DFT (r2SCAN) predicts that the (100) surface of MgCd4Se5 [I-4] (19.1 Å film) has a conduction band minimum below the vacuum level of 4.91 eV.

MS0 predicts that a 2D sheet of CaSn2O3 [Pnma, #62] (1-layer) has a conduction band minimum below the vacuum level of 2.67 eV.